First-principles data

Crystal  Space group  Theory  Result
ZrWNb2N4  P3m1  PBEsol+DMFT  largest long-lived d-shell local moment in the paramagnetic state 0.071 Bohr magnetons; largest instantaneous d-electron local moment 1.576 Bohr magnetons; quasiparticle mass renormalisation 1.024
W2SnMoS8  P3m1  PBEsol+DMFT  largest long-lived d-shell local moment in the paramagnetic state 0.049 Bohr magnetons; largest instantaneous d-electron local moment 1.739 Bohr magnetons
TiRuAl  Cmcm  PBEsol+DMFT  largest long-lived d-shell local moment in the paramagnetic state 0.124 Bohr magnetons; largest instantaneous d-electron local moment 1.581 Bohr magnetons; quasiparticle mass renormalisation 1.124
HfRhPtGa  I-4m2  PBEsol+DMFT  largest long-lived d-shell local moment in the paramagnetic state 0.003 Bohr magnetons; largest instantaneous d-electron local moment 1.200 Bohr magnetons; quasiparticle mass renormalisation 1.030
LiCo2Si  Fm-3m  PBEsol+DMFT  largest long-lived d-shell local moment in the paramagnetic state 0.103 Bohr magnetons; largest instantaneous d-electron local moment 1.333 Bohr magnetons; quasiparticle mass renormalisation 1.377
B19 TiAu  -  PBEsol+DMFT  largest long-lived d-shell local moment in the paramagnetic state 0.584 Bohr magnetons; largest instantaneous d-electron local moment 1.746 Bohr magnetons; quasiparticle mass renormalisation 1.624
Pd3In  R-3m  PBEsol+DMFT  largest long-lived d-shell local moment in the paramagnetic state 0.028 Bohr magnetons; largest instantaneous d-electron local moment 0.672 Bohr magnetons; quasiparticle mass renormalisation 1.053
NbSi  Cmcm  PBEsol+DMFT  largest long-lived d-shell local moment in the paramagnetic state 0.072 Bohr magnetons; largest instantaneous d-electron local moment 1.724 Bohr magnetons; quasiparticle mass renormalisation 1.095
Ti2AlN MAX phase  -  PBEsol+DMFT  largest long-lived d-shell local moment in the paramagnetic state 0.078 Bohr magnetons; largest instantaneous d-electron local moment 1.553 Bohr magnetons; quasiparticle mass renormalisation 1.166
ScTiN2  R-3m  PBEsol+DMFT  largest long-lived d-shell local moment in the paramagnetic state 0.085 Bohr magnetons; largest instantaneous d-electron local moment 1.382 Bohr magnetons; quasiparticle mass renormalisation 1.131
tau-manganese aluminum  -  PBEsol+DMFT  largest long-lived d-shell local moment in the paramagnetic state 2.526 Bohr magnetons; largest instantaneous d-electron local moment 2.941 Bohr magnetons
Heusler MnCo2Sn  -  PBEsol+DMFT  largest long-lived d-shell local moment in the paramagnetic state 3.561 Bohr magnetons; largest instantaneous d-electron local moment 3.709 Bohr magnetons